At the rev-vdW-DF2 level, a sheet of HfZr3S2Se4Te2 shows a mixing energy relative to isostructural Hf2SSe2Te and Zr2SSe2Te sheets of -0.017 meV per atom.
At the r2SCAN+rVV10 level, a sheet of HfZrSSe2Te (remark: doubtful: it includes the strain energy of another functional's geometry) shows a mixing energy relative to isostructural Hf2SSe2Te and Zr2SSe2Te sheets of -0.400 meV per atom.